DFT results

* CdSnSiGeO7 (P1): HSE03 (remark: doubtful: it includes the strain energy of another functional's geometry) enthalpy of mixing ΔH<sub>mix</sub> from the C2 end members CdSnGe<sub>2</sub>O<sub>7</sub> and CdSnSi<sub>2</sub>O<sub>7</sub> 1.565 meV/atom